At the PBE+D3(BJ) level, Sb incorporated on the Sn sublattice (site 3 of 3) in Pt1 Se8 Sn3 in P2/m, No. 10 (1 in 6) shows a substitution energy E_sub of 0.72 eV.
According to revTPSS, O incorporated on the N sublattice in Al3 Ga1 N4 in P-43m, No. 215 (1 in 16) (remark: doubtful: it includes the strain energy of another functional's geometry) has a substitution energy E_sub of -0.72 eV.
According to PET-MAD-S 1.6 (machine-learned potential), As incorporated on the Se sublattice (site 1 of 3) in Pt1 S1 Se3 Sn1 in P3m1, No. 156 (1 in 12) (remark: doubtful: it includes the strain energy of another functional's geometry) has a substitution energy E_sub of 0.73 eV.
At the DFT-PBE level, Ti incorporated on the Cr sublattice in Cr1 Na1 Se2 in R-3m, No. 166 (1 in 7) shows a substitution energy E_sub of -1.19 eV.
At the DFT-PBEsol level, Ru incorporated on the Ta sublattice (site 4 of 4) in N6 Nb1 Ta5 in Cm, No. 8 (1 in 10) shows a substitution energy E_sub of 4.54 eV.
At the PBE+D3(BJ) level, O substituting for N (site 2 of 4) in In5GaN6 in Pmm2 (1 in 12) (remark: doubtful: it includes the strain energy of another functional's geometry) shows a substitution energy E_sub of -2.12 eV.
According to RPBE, Sn incorporated on the Sb sublattice in As2 Ga3 Sb1 in P3m1, No. 156 (1 in 4) (remark: doubtful: it includes the strain energy of another functional's geometry) has a substitution energy E_sub of 0.65 eV.
According to DFT-PBEsol, Al incorporated on the Hg sublattice (next to 1 S and 3 Se) in Hg2 S1 Se1 in P3m1, No. 156 (1 in 16) has a substitution energy E_sub of -1.29 eV.
According to DFT (LDA), Bi incorporated on the Ge sublattice in Ge1 Si7 in Amm2, No. 38 (1 in 4) (remark: doubtful: it includes the strain energy of another functional's geometry) has a substitution energy E_sub of 1.43 eV.
At the r2SCAN+rVV10 level, Na substituting for Hf (site 1 of 2) in Hf2NbTi5Si8 in Pmm2 (1 in 4) shows a substitution energy E_sub of 2.27 eV.
At the DFT-PBE level, Si incorporated on the N sublattice in body-centered tetragonal Li3BN2 (1 in 8) (remark: doubtful: it includes the strain energy of another functional's geometry) shows a substitution energy E_sub of 4.29 eV.
At the revPBE level, Mo substituting for Al in Al3Ir in P63/mmc (1 in 36) (remark: doubtful: it includes the strain energy of another functional's geometry) shows a substitution energy E_sub of -0.10 eV.
According to PET-OMat-S (machine-learned potential), Cd incorporated on the Zn sublattice in Mg4 O5 Zn1 in Immm, No. 71 (1 in 5) has a substitution energy E_sub of 1.33 eV.
According to DFT (r2SCAN), Bi incorporated on the Zr sublattice in O2 Zr1 in Ccce, No. 68 (under +2% of biaxial strain in the (110) plane, 1 in 8) (remark: doubtful: it includes the strain energy of another functional's geometry) has a substitution energy E_sub of 8.72 eV.
At the DFT-PBE level, Co incorporated on the Pd sublattice (site 1 of 2) in Al2 Li3 Pd3 in Pmm2, No. 25 (1 in 12) shows a substitution energy E_sub of 1.38 eV.
At the TPSS level, Nb substituting for Sn in SnGeSiN4 in Cc (1 in 4) (remark: doubtful: it includes the strain energy of another functional's geometry) shows a substitution energy E_sub of -1.07 eV.